First-principles data

oxidation of the Si–H bond in the SiGe cluster model SiH(GeH3)2–H by H2O2 in aqueous solution, 3 extra explicit H2O, [etchant] = 1 M, one-step oxidation, not the lowest path found; ωB97M-V/SMD//B3LYP-D4 (remark: this method missed its lab check); maximum Gibbs energy rise from the reactants or any minimum to a later transition state at 25 °C: 147.4 kJ/mol
the aqueous cleavage of the Si-Ge bond of Si(SiH3)2(OH)-GeH3 (a cluster model of SiGe) by F⁻, 3 further explicit waters, etchant at 1 mol/L, associative path; PBE0-D3(BJ)/SMD//B3LYP-D4 (remark: this method missed its lab check; a lower path may exist; ωB97M-V's barriers for Ge and SiGe are far above those from measured etch rates); maximum Gibbs energy rise from the reactants or any minimum to a later transition state at 25 °C: 53.6 kJ/mol; log10 of the pseudo-first-order Eyring rate constant per bond in s⁻¹ at 25 °C and 1 mol/L etchant: 3.4